First-principles data

YAl7N8 in Cmmm, C substituting for N (site 2 of 3), 6.25% C
functional: SCAN
remark: doubtful
cell spin magnetic moment: 1 μB

Fe₂TeSO₈F₂ in C2, Ni at the Fe position (Ni_Fe), site fraction 1/4
functional: GGA-PBEsol
cell spin magnetic moment: 4 μB
maximum local spin moment: 3.673 μB

Ru4Ge3Si in R3, Co substituting for Ru (next to 6 Ge, 6 Ru and 1 Si), 1 in 16
functional: r²SCAN0
cell spin magnetic moment: 1 μB
maximum local spin moment: 1.727 μB

ordered Sc₀.₅In₀.₅N in R-3m, neutral Sc vacancy (V_Sc), 28 atoms per supercell
functional: GGA-PBEsol
remark: doubtful
cell spin magnetic moment: 0.303 μB
maximum local spin moment: 0.021 μB

CuMnO₂ in P-1, Ag at the Cu position (Ag_Cu), site fraction 1/8
functional: GGA-PBEsol
cell spin magnetic moment: 0.000 μB
maximum local spin moment: 3.025 μB

SnGe in P3m1, Mn substituting for Sn, 1 in 18
functional: GGA-PBE
remark: doubtful: the moment doesn't fit the electron count, so bands are partly filled on this k-mesh
cell spin magnetic moment: 3.64 μB
maximum local spin moment: 3.456 μB

K3ZnH5 in I4/mcm, neutral Zn vacancy, 36-atom cell
functional: GGA-PBEsol
cell spin magnetic moment: 2 μB
maximum local spin moment: 0.017 μB

WMo3Se4Te4 in Imm2, neutral F interstitial, 24-atom cell
functional: rVV10
remark: doubtful
cell spin magnetic moment: 0.335 μB
maximum local spin moment: 0.113 μB

dipotassium sodium hexafluoroaluminate (K₂NaAlF₆) in Fm-3m, Pb at the Na position (Pb_Na), site fraction 1/4
functional: GGA-PBE
cell spin magnetic moment: 1 μB
maximum local spin moment: 0.106 μB

ordered AlP₀.₂As₀.₈ in R3m, neutral Al vacancy (V_Al) (site 5 of 5), 30 atoms per supercell
functional: GGA-PBEsol
remark: doubtful: the moment doesn't fit the electron count, so bands are partly filled on this k-mesh
cell spin magnetic moment: 0.688 μB
maximum local spin moment: 0.190 μB

SnGe₂SiO₈ in C2, Ga at the Ge position (Ga_Ge), site fraction 1/4
functional: GGA-PBEsol
cell spin magnetic moment: 1 μB
maximum local spin moment: 0.356 μB

BAl₃P₂As₂ in P3m1, neutral As vacancy (V_As) (next to 1 Al and 3 B), 32 atoms per supercell
functional: GGA-PBEsol
cell spin magnetic moment: 1.005 μB
maximum local spin moment: 0.157 μB

platinum disulfide (PtS₂) in P-3m1, P at the S position (P_S), doped at 1 in 18, biaxially strained by -0.8% in the (0001) plane
functional: GGA-PBEsol
remark: doubtful
cell spin magnetic moment: 0.000 μB
maximum local spin moment: 0.000 μB

3C-silicon carbide in F-43m, Bi at the Si position (Bi_Si), site fraction 1/16
functional: r²SCAN
remark: doubtful
cell spin magnetic moment: 0.081 μB
maximum local spin moment: 0.002 μB

ordered In₀.₅Al₁.₅O₃ in R3, Zn at the Al position (Zn_Al) (site 1 of 3), site fraction 1/12
functional: r²SCAN
cell spin magnetic moment: 1 μB
maximum local spin moment: 0.086 μB

gallium selenide (GaSe), Zn at the Ga position (Zn_Ga) in a sheet, site fraction 1/18
functional: GGA-PBEsol
remark: doubtful: the moment doesn't fit the electron count, so bands are partly filled on this k-mesh
cell spin magnetic moment: 0.778 μB
maximum local spin moment: 0.077 μB

ZrO2 in P42/nmc, Nb substituting for Zr, 1 in 8
functional: GGA-PBEsol
cell spin magnetic moment: 1 μB

NaFeF3 in Cmcm, neutral H interstitial, 30-atom cell
functional: r²SCAN+rVV10
remark: doubtful: the cell isn't fully relaxed
cell spin magnetic moment: 23 μB
maximum local spin moment: 3.405 μB

ordered Ga₀.₅Al₀.₅P in Pmn2₁, neutral P vacancy (V_P) (next to 1 Al and 3 Ga), +1.5% biaxial strain in the (001) plane, 32-atom supercell
functional: GGA-PBEsol
remark: doubtful: the moment doesn't fit the electron count, so bands are partly filled on this k-mesh
cell spin magnetic moment: 0.521 μB
maximum local spin moment: 0.067 μB

HfZrGe₂O₈ in C2, Sb at the Ge position (Sb_Ge) (site 2 of 2), site fraction 1/4
functional: GGA-PBEsol
remark: doubtful: it relaxed to a cell whose proportions differ from the given one's by over 8%
cell spin magnetic moment: 0.962 μB
maximum local spin moment: 0.244 μB

In2PAs in Pmm2, neutral P vacancy (site 3 of 3), 24-atom cell
functional: GGA-PBE
remark: doubtful
cell spin magnetic moment: 0.406 μB
maximum local spin moment: 0.040 μB

1T-HfSe2 in P-3m1, Nb substituting for Hf, 1 in 9
functional: PBE+D3(BJ)
remark: doubtful
cell spin magnetic moment: 0.379 μB
maximum local spin moment: 0.165 μB

tungsten diselenide (WSe₂), Nb at the W position (Nb_W) in a sheet, with 25% niobium
functional: GGA-PBEsol
remark: doubtful
cell spin magnetic moment: 0.271 μB
maximum local spin moment: 0.056 μB

ordered Ge₀.₅Si₀.₅O₂ in Pc, neutral H interstitial (Hᵢ), 24 atoms per supercell
functional: GGA-PBEsol
cell spin magnetic moment: 1 μB

rutile GeO2 in P42/mnm, N substituting for O, 1 in 16
functional: PBE+D3
cell spin magnetic moment: 1 μB
maximum local spin moment: 0.931 μB

SnSSe in P2/m, P at the Se position (P_Se), site fraction 1/8
functional: r²SCAN+D3(BJ)
cell spin magnetic moment: 1 μB
maximum local spin moment: 0.366 μB

CsRbSnI₆ in F-43m, Al at the Sn position (Al_Sn), site fraction 1/4
functional: GGA-PBEsol
remark: doubtful
cell spin magnetic moment: 0.414 μB
maximum local spin moment: 0.029 μB

In₅Al₂N₇ in C2, neutral In vacancy (V_In) (site 1 of 3), 28 atoms per supercell
functional: LDA
cell spin magnetic moment: 3 μB
maximum local spin moment: 0.732 μB

ordered Sc₀.₂₅In₀.₇₅N in P4/mmm, neutral In vacancy (V_In) (site 2 of 2), -3% biaxial strain in the (001) plane, 32-atom supercell
functional: GGA-PBE
remark: doubtful: the moment doesn't fit the electron count, so bands are partly filled on this k-mesh
cell spin magnetic moment: 1.264 μB
maximum local spin moment: 0.145 μB

Li₅CuO₂S in P4/mmm, N at the S position (N_S), site fraction 1/4
functional: GGA-PBE
remark: doubtful
cell spin magnetic moment: 1 μB

PtPdSe₂S₂ in P-1, Br at the Se position (Br_Se) (next to 2 Pt and 1 Se), with 25% bromine
functional: LDA
remark: doubtful: the moment doesn't fit the electron count, so bands are partly filled on this k-mesh
cell spin magnetic moment: 0.634 μB
maximum local spin moment: 0.132 μB

Y₃ScO₆ in R3, Ba at the Y position (Ba_Y) (site 1 of 3), site fraction 1/9
functional: LDA
cell spin magnetic moment: 1 μB
maximum local spin moment: 0.167 μB